Relaxed structures from a DFT study of an adlayer of atomic H on Al-terminated Ni2Al3(10-11)

They can include metastable forms and reference structures, such as a clean host or a free molecule. Learned potentials proposed many of the starting structures, and made any amorphous part.

A slab (Al60HNi30), relaxed in rev-vdW-DF2 with the first 50 atoms held:
91
Lattice="11.7163 0 0 -5.5533 10.3166 0 0 0 22.5" pbc="T T F"
Al 5.361 1.13 6
Al 1.908 3.193 6
Al -1.546 5.256 6
Al 6.716 7.32 6
Al 3.262 9.383 6
Al 2.685 0.572 6.107
Al 8.154 1.882 6.054
Al -0.769 2.635 6.107
Al 4.7 3.946 6.054
Al 7.493 4.698 6.107
Al 1.246 6.009 6.054
Al 4.039 6.762 6.107
Al -2.208 8.072 6.054
Al 0.585 8.825 6.107
Al 6.055 10.136 6.054
Ni 9.837 0.777 7.418
Ni 6.383 2.841 7.418
Ni 2.929 4.904 7.418
Ni -0.524 6.967 7.418
Ni -3.978 9.031 7.418
Ni 7.162 0.221 7.528
Ni 3.708 2.284 7.528
Ni 0.254 4.348 7.528
Ni -3.2 6.411 7.528
Ni 5.063 8.474 7.528
Al 2.598 0.427 8.839
Al -0.856 2.49 8.839
Al 7.407 4.553 8.839
Al 3.953 6.617 8.839
Al 0.499 8.68 8.839
Al 5.391 1.179 8.892
Al 8.184 1.932 8.946
Al 1.937 3.243 8.892
Al 4.73 3.995 8.946
Al -1.517 5.306 8.892
Al 1.276 6.059 8.946
Al 6.746 7.369 8.892
Al -2.178 8.122 8.946
Al 3.292 9.433 8.892
Al 6.085 10.185 8.946
Ni 7.074 0.074 10.257
Ni 3.62 2.138 10.257
Ni 0.166 4.201 10.257
Ni -3.287 6.264 10.257
Ni 4.975 8.328 10.257
Ni 0.945 1.582 10.366
Ni 9.207 3.645 10.366
Ni 5.753 5.708 10.366
Ni 2.299 7.771 10.366
Ni -1.155 9.835 10.366
Al 4.642 3.876 11.635
Al 1.192 5.931 11.636
Al -2.252 7.988 11.636
Al 6.019 10.052 11.635
Al 2.619 0.444 11.721
Al 5.404 1.244 11.741
Al 8.101 1.795 11.654
Al -0.84 2.51 11.709
Al 7.416 4.577 11.709
Al 3.959 6.644 11.721
Al 3.337 9.477 11.742
Al 1.954 3.284 11.773
Al -1.497 5.343 11.758
Al 6.769 7.406 11.773
Al 0.534 8.74 11.775
Ni 9.888 0.867 13.248
Ni 0.838 1.382 13.216
Ni 6.439 2.927 13.247
Ni 9.096 3.46 13.205
Ni 5.627 5.52 13.216
Ni -0.487 7.03 13.221
Ni 2.157 7.59 13.23
Ni -1.249 9.622 13.231
Ni 2.982 4.978 13.272
Ni -3.938 9.111 13.272
Al 5.432 1.054 14.412
Al 4.525 3.61 14.396
Al 1.071 5.717 14.403
Al -2.384 7.779 14.403
Al 3.16 9.412 14.414
Al 5.84 9.822 14.394
Al 2.76 0.639 14.462
Al 8.012 1.648 14.456
Al -0.728 2.7 14.46
Al 1.895 3.164 14.48
Al 7.527 4.767 14.46
Al -1.558 5.237 14.454
Al 4.059 6.864 14.462
Al 6.695 7.295 14.48
Al 0.506 8.695 14.73
H 0.414 8.542 16.333

A slab (Al60HNi30), relaxed in rev-vdW-DF2 with the first 50 atoms held:
91
Lattice="11.7163 0 0 -5.5533 10.3166 0 0 0 22.5" pbc="T T F"
Al 5.361 1.13 6
Al 1.908 3.193 6
Al -1.546 5.256 6
Al 6.716 7.32 6
Al 3.262 9.383 6
Al 2.685 0.572 6.107
Al 8.154 1.882 6.054
Al -0.769 2.635 6.107
Al 4.7 3.946 6.054
Al 7.493 4.698 6.107
Al 1.246 6.009 6.054
Al 4.039 6.762 6.107
Al -2.208 8.072 6.054
Al 0.585 8.825 6.107
Al 6.055 10.136 6.054
Ni 9.837 0.777 7.418
Ni 6.383 2.841 7.418
Ni 2.929 4.904 7.418
Ni -0.524 6.967 7.418
Ni -3.978 9.031 7.418
Ni 7.162 0.221 7.528
Ni 3.708 2.284 7.528
Ni 0.254 4.348 7.528
Ni -3.2 6.411 7.528
Ni 5.063 8.474 7.528
Al 2.598 0.427 8.839
Al -0.856 2.49 8.839
Al 7.407 4.553 8.839
Al 3.953 6.617 8.839
Al 0.499 8.68 8.839
Al 5.391 1.179 8.892
Al 8.184 1.932 8.946
Al 1.937 3.243 8.892
Al 4.73 3.995 8.946
Al -1.517 5.306 8.892
Al 1.276 6.059 8.946
Al 6.746 7.369 8.892
Al -2.178 8.122 8.946
Al 3.292 9.433 8.892
Al 6.085 10.185 8.946
Ni 7.074 0.074 10.257
Ni 3.62 2.138 10.257
Ni 0.166 4.201 10.257
Ni -3.287 6.264 10.257
Ni 4.975 8.328 10.257
Ni 0.945 1.582 10.366
Ni 9.207 3.645 10.366
Ni 5.753 5.708 10.366
Ni 2.299 7.771 10.366
Ni -1.155 9.835 10.366
Al 8.113 1.807 11.639
Al 4.667 3.863 11.639
Al -2.259 8.001 11.648
Al 2.619 0.436 11.708
Al -0.839 2.554 11.747
Al 1.983 3.286 11.734
Al 7.421 4.551 11.716
Al 1.188 5.92 11.656
Al 3.981 6.651 11.73
Al 0.499 8.694 11.706
Al 3.299 9.485 11.729
Al 5.99 10.027 11.681
Al 5.421 1.217 11.782
Al -1.505 5.35 11.783
Al 6.78 7.406 11.783
Ni 0.845 1.43 13.08
Ni 9.893 0.837 13.158
Ni 2.967 4.977 13.238
Ni 5.645 5.526 13.221
Ni 2.208 7.599 13.168
Ni -1.274 9.63 13.247
Ni 6.447 2.929 13.297
Ni 9.111 3.416 13.309
Ni -0.478 7.05 13.291
Ni -3.963 9.155 13.335
Al 2.716 0.709 14.437
Al 7.985 1.491 14.379
Al 1.781 3.23 14.402
Al 4.488 3.63 14.393
Al 7.6 4.893 14.426
Al -2.465 7.673 14.384
Al 0.705 8.943 14.429
Al 3.423 9.297 14.397
Al 5.344 1.113 14.492
Al -1.415 5.128 14.481
Al 1.155 5.84 14.474
Al 4.006 6.716 14.533
Al 6.541 7.433 14.477
Al -0.769 2.456 14.664
Al 5.985 10.163 14.661
H -0.43 1.133 15.929

A slab (Al60HNi30), relaxed in rev-vdW-DF2 with the first 50 atoms held:
91
Lattice="11.7163 0 0 -5.5533 10.3166 0 0 0 22.5" pbc="T T F"
Al 5.361 1.13 6
Al 1.908 3.193 6
Al -1.546 5.256 6
Al 6.716 7.32 6
Al 3.262 9.383 6
Al 2.685 0.572 6.107
Al 8.154 1.882 6.054
Al -0.769 2.635 6.107
Al 4.7 3.946 6.054
Al 7.493 4.698 6.107
Al 1.246 6.009 6.054
Al 4.039 6.762 6.107
Al -2.208 8.072 6.054
Al 0.585 8.825 6.107
Al 6.055 10.136 6.054
Ni 9.837 0.777 7.418
Ni 6.383 2.841 7.418
Ni 2.929 4.904 7.418
Ni -0.524 6.967 7.418
Ni -3.978 9.031 7.418
Ni 7.162 0.221 7.528
Ni 3.708 2.284 7.528
Ni 0.254 4.348 7.528
Ni -3.2 6.411 7.528
Ni 5.063 8.474 7.528
Al 2.598 0.427 8.839
Al -0.856 2.49 8.839
Al 7.407 4.553 8.839
Al 3.953 6.617 8.839
Al 0.499 8.68 8.839
Al 5.391 1.179 8.892
Al 8.184 1.932 8.946
Al 1.937 3.243 8.892
Al 4.73 3.995 8.946
Al -1.517 5.306 8.892
Al 1.276 6.059 8.946
Al 6.746 7.369 8.892
Al -2.178 8.122 8.946
Al 3.292 9.433 8.892
Al 6.085 10.185 8.946
Ni 7.074 0.074 10.257
Ni 3.62 2.138 10.257
Ni 0.166 4.201 10.257
Ni -3.287 6.264 10.257
Ni 4.975 8.328 10.257
Ni 0.945 1.582 10.366
Ni 9.207 3.645 10.366
Ni 5.753 5.708 10.366
Ni 2.299 7.771 10.366
Ni -1.155 9.835 10.366
Al 8.12 1.798 11.635
Al 1.189 5.939 11.635
Al -2.262 7.994 11.636
Al 6.011 10.051 11.636
Al 5.44 1.222 11.741
Al -0.834 2.509 11.721
Al 1.951 3.306 11.741
Al 4.648 3.858 11.654
Al 7.423 4.573 11.708
Al 3.963 6.641 11.708
Al 0.505 8.707 11.721
Al 2.635 0.488 11.776
Al -1.498 5.346 11.773
Al 6.767 7.406 11.757
Al 3.317 9.468 11.774
Ni 0.852 1.37 13.23
Ni 6.434 2.931 13.246
Ni 9.1 3.445 13.216
Ni 2.985 4.991 13.247
Ni 5.643 5.523 13.206
Ni 2.174 7.583 13.216
Ni -3.941 9.094 13.22
Ni -1.297 9.653 13.231
Ni 9.878 0.858 13.272
Ni -0.473 7.042 13.272
Al 5.26 1.158 14.413
Al 7.94 1.568 14.394
Al 1.98 3.117 14.414
Al 1.071 5.672 14.394
Al -2.383 7.779 14.404
Al 5.88 9.842 14.403
Al -0.691 2.703 14.461
Al 4.56 3.71 14.456
Al 7.537 4.762 14.459
Al -1.56 5.227 14.481
Al 4.075 6.83 14.459
Al 6.705 7.301 14.453
Al 0.608 8.927 14.461
Al 3.243 9.357 14.481
Al 2.607 0.441 14.731
H 2.52 0.297 16.334

A slab (Al60HNi30), relaxed in rev-vdW-DF2 with the first 50 atoms held:
91
Lattice="11.7163 0 0 -5.5533 10.3166 0 0 0 22.5" pbc="T T F"
Al 5.361 1.13 6
Al 1.908 3.193 6
Al -1.546 5.256 6
Al 6.716 7.32 6
Al 3.262 9.383 6
Al 2.685 0.572 6.107
Al 8.154 1.882 6.054
Al -0.769 2.635 6.107
Al 4.7 3.946 6.054
Al 7.493 4.698 6.107
Al 1.246 6.009 6.054
Al 4.039 6.762 6.107
Al -2.208 8.072 6.054
Al 0.585 8.825 6.107
Al 6.055 10.136 6.054
Ni 9.837 0.777 7.418
Ni 6.383 2.841 7.418
Ni 2.929 4.904 7.418
Ni -0.524 6.967 7.418
Ni -3.978 9.031 7.418
Ni 7.162 0.221 7.528
Ni 3.708 2.284 7.528
Ni 0.254 4.348 7.528
Ni -3.2 6.411 7.528
Ni 5.063 8.474 7.528
Al 2.598 0.427 8.839
Al -0.856 2.49 8.839
Al 7.407 4.553 8.839
Al 3.953 6.617 8.839
Al 0.499 8.68 8.839
Al 5.391 1.179 8.892
Al 8.184 1.932 8.946
Al 1.937 3.243 8.892
Al 4.73 3.995 8.946
Al -1.517 5.306 8.892
Al 1.276 6.059 8.946
Al 6.746 7.369 8.892
Al -2.178 8.122 8.946
Al 3.292 9.433 8.892
Al 6.085 10.185 8.946
Ni 7.074 0.074 10.257
Ni 3.62 2.138 10.257
Ni 0.166 4.201 10.257
Ni -3.287 6.264 10.257
Ni 4.975 8.328 10.257
Ni 0.945 1.582 10.366
Ni 9.207 3.645 10.366
Ni 5.753 5.708 10.366
Ni 2.299 7.771 10.366
Ni -1.155 9.835 10.366
Al 8.092 1.802 11.637
Al 4.659 3.853 11.637
Al 1.198 5.917 11.63
Al 5.997 10.049 11.63
Al 2.597 0.432 11.691
Al -0.848 2.509 11.7
Al 7.417 4.57 11.725
Al 3.966 6.632 11.7
Al -2.259 7.986 11.652
Al 0.504 8.682 11.691
Al 5.407 1.206 11.837
Al 1.962 3.276 11.774
Al -1.492 5.344 11.764
Al 6.768 7.409 11.765
Al 3.309 9.471 11.774
Ni 9.894 0.859 13.247
Ni 0.819 1.39 13.177
Ni 9.102 3.461 13.192
Ni 2.975 4.993 13.248
Ni 5.642 5.528 13.192
Ni 2.19 7.57 13.177
Ni -1.251 9.674 13.221
Ni 6.418 2.898 13.307
Ni -0.479 7.041 13.262
Ni -3.935 9.105 13.262
Al 2.707 0.649 14.416
Al 8.007 1.601 14.398
Al 4.522 3.681 14.397
Al 1.07 5.708 14.4
Al -2.348 7.836 14.435
Al 0.642 8.88 14.417
Al 5.874 9.837 14.4
Al -0.721 2.71 14.452
Al 1.911 3.158 14.481
Al 7.505 4.718 14.488
Al -1.59 5.249 14.466
Al 4.083 6.84 14.452
Al 6.73 7.278 14.465
Al 3.229 9.37 14.48
Al 5.352 1.112 14.726
H 5.296 1.008 16.343

A slab (Al60H5Ni30), relaxed in rev-vdW-DF2 with the first 50 atoms held:
95
Lattice="11.7163 0 0 -5.5533 10.3166 0 0 0 22.5" pbc="T T F"
Al 5.361 1.13 6
Al 1.908 3.193 6
Al -1.546 5.256 6
Al 6.716 7.32 6
Al 3.262 9.383 6
Al 2.685 0.572 6.107
Al 8.154 1.882 6.054
Al -0.769 2.635 6.107
Al 4.7 3.946 6.054
Al 7.493 4.698 6.107
Al 1.246 6.009 6.054
Al 4.039 6.762 6.107
Al -2.208 8.072 6.054
Al 0.585 8.825 6.107
Al 6.055 10.136 6.054
Ni 9.837 0.777 7.418
Ni 6.383 2.841 7.418
Ni 2.929 4.904 7.418
Ni -0.524 6.967 7.418
Ni -3.978 9.031 7.418
Ni 7.162 0.221 7.528
Ni 3.708 2.284 7.528
Ni 0.254 4.348 7.528
Ni -3.2 6.411 7.528
Ni 5.063 8.474 7.528
Al 2.598 0.427 8.839
Al -0.856 2.49 8.839
Al 7.407 4.553 8.839
Al 3.953 6.617 8.839
Al 0.499 8.68 8.839
Al 5.391 1.179 8.892
Al 8.184 1.932 8.946
Al 1.937 3.243 8.892
Al 4.73 3.995 8.946
Al -1.517 5.306 8.892
Al 1.276 6.059 8.946
Al 6.746 7.369 8.892
Al -2.178 8.122 8.946
Al 3.292 9.433 8.892
Al 6.085 10.185 8.946
Ni 7.074 0.074 10.257
Ni 3.62 2.138 10.257
Ni 0.166 4.201 10.257
Ni -3.287 6.264 10.257
Ni 4.975 8.328 10.257
Ni 0.945 1.582 10.366
Ni 9.207 3.645 10.366
Ni 5.753 5.708 10.366
Ni 2.299 7.771 10.366
Ni -1.155 9.835 10.366
Al 8.114 1.815 11.629
Al 4.66 3.878 11.629
Al 1.206 5.941 11.629
Al -2.248 8.005 11.629
Al 6.015 10.068 11.629
Al 5.431 1.246 11.706
Al 1.977 3.309 11.706
Al -1.477 5.372 11.706
Al 6.785 7.436 11.706
Al 3.332 9.499 11.706
Al 2.648 0.51 11.789
Al -0.806 2.573 11.789
Al 7.456 4.636 11.789
Al 4.002 6.7 11.788
Al 0.549 8.763 11.789
Ni 9.887 0.86 13.186
Ni 0.822 1.375 13.23
Ni 6.433 2.923 13.185
Ni 9.085 3.439 13.23
Ni 2.979 4.987 13.185
Ni 5.631 5.502 13.23
Ni -0.475 7.05 13.185
Ni 2.177 7.566 13.23
Ni -3.928 9.113 13.185
Ni -1.277 9.629 13.23
Al 5.346 1.103 14.357
Al 7.972 1.578 14.394
Al 1.892 3.167 14.356
Al 4.518 3.64 14.393
Al -1.562 5.231 14.357
Al 1.064 5.703 14.393
Al 6.702 7.293 14.357
Al -2.389 7.768 14.394
Al 3.246 9.357 14.357
Al 5.872 9.829 14.393
Al 2.623 0.468 14.702
Al -0.831 2.532 14.702
Al 7.431 4.594 14.702
Al 3.978 6.659 14.702
Al 0.523 8.721 14.703
H 2.559 0.359 16.305
H -0.896 2.423 16.305
H 7.367 4.486 16.305
H 3.914 6.55 16.305
H 0.458 8.613 16.305

A slab (Al60H5Ni30), relaxed in rev-vdW-DF2 with the first 50 atoms held:
95
Lattice="11.7163 0 0 -5.5533 10.3166 0 0 0 22.5" pbc="T T F"
Al 5.361 1.13 6
Al 1.908 3.193 6
Al -1.546 5.256 6
Al 6.716 7.32 6
Al 3.262 9.383 6
Al 2.685 0.572 6.107
Al 8.154 1.882 6.054
Al -0.769 2.635 6.107
Al 4.7 3.946 6.054
Al 7.493 4.698 6.107
Al 1.246 6.009 6.054
Al 4.039 6.762 6.107
Al -2.208 8.072 6.054
Al 0.585 8.825 6.107
Al 6.055 10.136 6.054
Ni 9.837 0.777 7.418
Ni 6.383 2.841 7.418
Ni 2.929 4.904 7.418
Ni -0.524 6.967 7.418
Ni -3.978 9.031 7.418
Ni 7.162 0.221 7.528
Ni 3.708 2.284 7.528
Ni 0.254 4.348 7.528
Ni -3.2 6.411 7.528
Ni 5.063 8.474 7.528
Al 2.598 0.427 8.839
Al -0.856 2.49 8.839
Al 7.407 4.553 8.839
Al 3.953 6.617 8.839
Al 0.499 8.68 8.839
Al 5.391 1.179 8.892
Al 8.184 1.932 8.946
Al 1.937 3.243 8.892
Al 4.73 3.995 8.946
Al -1.517 5.306 8.892
Al 1.276 6.059 8.946
Al 6.746 7.369 8.892
Al -2.178 8.122 8.946
Al 3.292 9.433 8.892
Al 6.085 10.185 8.946
Ni 7.074 0.074 10.257
Ni 3.62 2.138 10.257
Ni 0.166 4.201 10.257
Ni -3.287 6.264 10.257
Ni 4.975 8.328 10.257
Ni 0.945 1.582 10.366
Ni 9.207 3.645 10.366
Ni 5.753 5.708 10.366
Ni 2.299 7.771 10.366
Ni -1.155 9.835 10.366
Al 8.112 1.814 11.617
Al 4.661 3.875 11.639
Al -2.245 8.008 11.643
Al 6.002 10.07 11.63
Al 5.437 1.218 11.746
Al 2 3.308 11.7
Al -1.487 5.394 11.694
Al 1.195 5.916 11.707
Al 6.783 7.441 11.706
Al 0.517 8.714 11.717
Al 3.305 9.487 11.737
Al 2.638 0.509 11.779
Al -0.807 2.577 11.791
Al 7.456 4.628 11.785
Al 4.003 6.679 11.778
Ni 9.878 0.85 13.185
Ni 0.809 1.39 13.218
Ni 6.417 2.928 13.204
Ni 9.091 3.438 13.21
Ni 2.942 5.027 13.236
Ni 5.657 5.501 13.217
Ni -0.433 7.052 13.234
Ni 2.218 7.59 13.203
Ni -3.901 9.114 13.191
Ni -1.293 9.662 13.235
Al 1.708 3.307 14.316
Al -1.388 5.144 14.311
Al 5.289 1.155 14.417
Al 7.955 1.567 14.362
Al 4.461 3.664 14.396
Al 6.756 7.282 14.353
Al -2.35 7.732 14.4
Al 3.301 9.341 14.402
Al 5.901 9.827 14.39
Al 0.627 8.909 14.451
Al 2.593 0.55 14.685
Al -0.879 2.474 14.743
Al 7.485 4.608 14.684
Al 4.057 6.665 14.687
Al 1.184 5.967 14.776
H 2.502 0.428 16.287
H -0.986 2.295 16.337
H 7.439 4.5 16.288
H 4.083 6.601 16.291
H 1.252 6.238 16.358

A slab (Al60H5Ni30), relaxed in rev-vdW-DF2 with the first 50 atoms held:
95
Lattice="11.7163 0 0 -5.5533 10.3166 0 0 0 22.5" pbc="T T F"
Al 5.361 1.13 6
Al 1.908 3.193 6
Al -1.546 5.256 6
Al 6.716 7.32 6
Al 3.262 9.383 6
Al 2.685 0.572 6.107
Al 8.154 1.882 6.054
Al -0.769 2.635 6.107
Al 4.7 3.946 6.054
Al 7.493 4.698 6.107
Al 1.246 6.009 6.054
Al 4.039 6.762 6.107
Al -2.208 8.072 6.054
Al 0.585 8.825 6.107
Al 6.055 10.136 6.054
Ni 9.837 0.777 7.418
Ni 6.383 2.841 7.418
Ni 2.929 4.904 7.418
Ni -0.524 6.967 7.418
Ni -3.978 9.031 7.418
Ni 7.162 0.221 7.528
Ni 3.708 2.284 7.528
Ni 0.254 4.348 7.528
Ni -3.2 6.411 7.528
Ni 5.063 8.474 7.528
Al 2.598 0.427 8.839
Al -0.856 2.49 8.839
Al 7.407 4.553 8.839
Al 3.953 6.617 8.839
Al 0.499 8.68 8.839
Al 5.391 1.179 8.892
Al 8.184 1.932 8.946
Al 1.937 3.243 8.892
Al 4.73 3.995 8.946
Al -1.517 5.306 8.892
Al 1.276 6.059 8.946
Al 6.746 7.369 8.892
Al -2.178 8.122 8.946
Al 3.292 9.433 8.892
Al 6.085 10.185 8.946
Ni 7.074 0.074 10.257
Ni 3.62 2.138 10.257
Ni 0.166 4.201 10.257
Ni -3.287 6.264 10.257
Ni 4.975 8.328 10.257
Ni 0.945 1.582 10.366
Ni 9.207 3.645 10.366
Ni 5.753 5.708 10.366
Ni 2.299 7.771 10.366
Ni -1.155 9.835 10.366
Al 8.131 1.804 11.627
Al 1.187 5.949 11.633
Al -2.252 8.008 11.613
Al 6.019 10.051 11.626
Al 5.447 1.252 11.695
Al 1.972 3.316 11.702
Al 4.652 3.875 11.65
Al 7.416 4.572 11.721
Al -1.51 5.363 11.74
Al 6.792 7.405 11.733
Al 3.322 9.498 11.725
Al 2.648 0.5 11.789
Al -0.804 2.563 11.767
Al 3.989 6.696 11.779
Al 0.54 8.757 11.795
Ni 9.901 0.862 13.142
Ni 0.835 1.383 13.207
Ni 9.111 3.44 13.234
Ni 2.979 4.995 13.182
Ni 5.612 5.53 13.243
Ni -0.496 7.026 13.202
Ni -3.948 9.101 13.196
Ni -1.286 9.618 13.245
Ni 6.443 2.905 13.277
Ni 2.165 7.587 13.254
Al 5.206 1.165 14.337
Al 1.946 3.137 14.346
Al -2.447 7.697 14.346
Al 8.029 1.597 14.388
Al 4.535 3.71 14.442
Al 7.559 4.825 14.443
Al -1.494 5.182 14.424
Al 1.082 5.69 14.398
Al 6.599 7.362 14.402
Al 3.315 9.335 14.385
Al 5.885 9.908 14.416
Al 2.58 0.427 14.724
Al -0.792 2.507 14.69
Al 3.927 6.647 14.737
Al 0.458 8.659 14.699
H 7.797 0.123 15.348
H 2.479 0.323 16.327
H -0.889 2.338 16.29
H 3.853 6.483 16.337
H 0.501 8.747 16.3

A slab (Al60H8Ni30), relaxed in rev-vdW-DF2 with the first 50 atoms held:
98
Lattice="11.7163 0 0 -5.5533 10.3166 0 0 0 22.5" pbc="T T F"
Al 5.361 1.13 6
Al 1.908 3.193 6
Al -1.546 5.256 6
Al 6.716 7.32 6
Al 3.262 9.383 6
Al 2.685 0.572 6.107
Al 8.154 1.882 6.054
Al -0.769 2.635 6.107
Al 4.7 3.946 6.054
Al 7.493 4.698 6.107
Al 1.246 6.009 6.054
Al 4.039 6.762 6.107
Al -2.208 8.072 6.054
Al 0.585 8.825 6.107
Al 6.055 10.136 6.054
Ni 9.837 0.777 7.418
Ni 6.383 2.841 7.418
Ni 2.929 4.904 7.418
Ni -0.524 6.967 7.418
Ni -3.978 9.031 7.418
Ni 7.162 0.221 7.528
Ni 3.708 2.284 7.528
Ni 0.254 4.348 7.528
Ni -3.2 6.411 7.528
Ni 5.063 8.474 7.528
Al 2.598 0.427 8.839
Al -0.856 2.49 8.839
Al 7.407 4.553 8.839
Al 3.953 6.617 8.839
Al 0.499 8.68 8.839
Al 5.391 1.179 8.892
Al 8.184 1.932 8.946
Al 1.937 3.243 8.892
Al 4.73 3.995 8.946
Al -1.517 5.306 8.892
Al 1.276 6.059 8.946
Al 6.746 7.369 8.892
Al -2.178 8.122 8.946
Al 3.292 9.433 8.892
Al 6.085 10.185 8.946
Ni 7.074 0.074 10.257
Ni 3.62 2.138 10.257
Ni 0.166 4.201 10.257
Ni -3.287 6.264 10.257
Ni 4.975 8.328 10.257
Ni 0.945 1.582 10.366
Ni 9.207 3.645 10.366
Ni 5.753 5.708 10.366
Ni 2.299 7.771 10.366
Ni -1.155 9.835 10.366
Al 8.122 1.818 11.647
Al 5.989 10.031 11.623
Al 2.597 0.438 11.708
Al 5.435 1.25 11.706
Al -0.863 2.54 11.725
Al 4.615 3.838 11.685
Al 7.472 4.627 11.746
Al -1.468 5.39 11.708
Al 1.222 5.887 11.696
Al 3.938 6.623 11.711
Al -2.233 7.969 11.712
Al 0.529 8.738 11.709
Al 1.951 3.259 11.8
Al 6.78 7.406 11.772
Al 3.312 9.469 11.76
Ni 0.79 1.375 13.064
Ni 6.467 2.939 13.087
Ni 5.635 5.526 13.05
Ni -0.384 7.081 13.111
Ni -1.26 9.775 13.14
Ni 2.193 7.609 13.19
Ni 9.862 0.84 13.277
Ni 9.102 3.552 13.353
Ni 2.955 4.904 13.396
Ni -3.864 8.986 13.388
Al 5.401 1.181 14.381
Al 7.981 1.677 14.431
Al -1.46 5.362 14.366
Al 4.077 6.79 14.441
Al 3.204 9.364 14.448
Al 5.918 9.848 14.402
Al 2.578 0.555 14.464
Al -0.768 2.582 14.499
Al 1.818 3.137 14.533
Al 6.69 7.217 14.459
Al 4.754 3.862 14.649
Al 0.51 8.827 14.603
Al 7.292 4.586 14.663
Al 1.19 5.967 14.719
Al -2.011 8.004 14.693
H 4.628 2.287 15.494
H -2.207 6.476 15.546
H 2.489 1.833 15.631
H 7.394 6.087 15.594
H 0.375 3.052 15.705
H 5.983 4.227 15.883
H -0.705 8.448 15.89
H 1.187 6.169 16.327

A slab (Al60H8Ni30), relaxed in rev-vdW-DF2 with the first 50 atoms held:
98
Lattice="11.7163 0 0 -5.5533 10.3166 0 0 0 22.5" pbc="T T F"
Al 5.361 1.13 6
Al 1.908 3.193 6
Al -1.546 5.256 6
Al 6.716 7.32 6
Al 3.262 9.383 6
Al 2.685 0.572 6.107
Al 8.154 1.882 6.054
Al -0.769 2.635 6.107
Al 4.7 3.946 6.054
Al 7.493 4.698 6.107
Al 1.246 6.009 6.054
Al 4.039 6.762 6.107
Al -2.208 8.072 6.054
Al 0.585 8.825 6.107
Al 6.055 10.136 6.054
Ni 9.837 0.777 7.418
Ni 6.383 2.841 7.418
Ni 2.929 4.904 7.418
Ni -0.524 6.967 7.418
Ni -3.978 9.031 7.418
Ni 7.162 0.221 7.528
Ni 3.708 2.284 7.528
Ni 0.254 4.348 7.528
Ni -3.2 6.411 7.528
Ni 5.063 8.474 7.528
Al 2.598 0.427 8.839
Al -0.856 2.49 8.839
Al 7.407 4.553 8.839
Al 3.953 6.617 8.839
Al 0.499 8.68 8.839
Al 5.391 1.179 8.892
Al 8.184 1.932 8.946
Al 1.937 3.243 8.892
Al 4.73 3.995 8.946
Al -1.517 5.306 8.892
Al 1.276 6.059 8.946
Al 6.746 7.369 8.892
Al -2.178 8.122 8.946
Al 3.292 9.433 8.892
Al 6.085 10.185 8.946
Ni 7.074 0.074 10.257
Ni 3.62 2.138 10.257
Ni 0.166 4.201 10.257
Ni -3.287 6.264 10.257
Ni 4.975 8.328 10.257
Ni 0.945 1.582 10.366
Ni 9.207 3.645 10.366
Ni 5.753 5.708 10.366
Ni 2.299 7.771 10.366
Ni -1.155 9.835 10.366
Al 8.112 1.801 11.617
Al 1.19 5.95 11.643
Al -2.264 8.004 11.623
Al 6.017 10.063 11.604
Al 5.451 1.243 11.694
Al -0.799 2.545 11.743
Al 1.96 3.346 11.698
Al 4.648 3.869 11.727
Al 7.437 4.6 11.74
Al -1.501 5.361 11.742
Al 6.792 7.416 11.743
Al 3.336 9.485 11.695
Al 2.653 0.527 11.766
Al 3.989 6.674 11.795
Al 0.527 8.737 11.786
Ni 9.139 3.408 13.128
Ni -3.943 9.15 13.085
Ni 9.872 0.845 13.152
Ni 0.833 1.407 13.207
Ni 6.404 2.939 13.239
Ni -0.53 7.033 13.25
Ni 2.173 7.594 13.222
Ni -1.278 9.653 13.191
Ni 3.023 4.975 13.29
Ni 5.691 5.56 13.285
Al 5.135 1.236 14.314
Al 2.206 3.005 14.291
Al 7.919 1.569 14.364
Al -1.568 5.182 14.406
Al 1.115 5.748 14.393
Al 6.691 7.391 14.438
Al -2.382 7.908 14.41
Al 3.217 9.401 14.356
Al 5.876 9.852 14.355
Al 7.536 4.58 14.509
Al -0.828 2.473 14.642
Al 2.556 0.376 14.722
Al 3.972 6.743 14.721
Al 0.513 8.802 14.68
Al 4.709 3.893 14.817
H -0.042 4.564 15.175
H -3.609 7.293 15.526
H 8.734 5.146 15.632
H -0.875 2.469 16.248
H 2.463 0.077 16.304
H 3.854 6.754 16.321
H 0.431 8.733 16.285
H 4.9 4.016 16.407
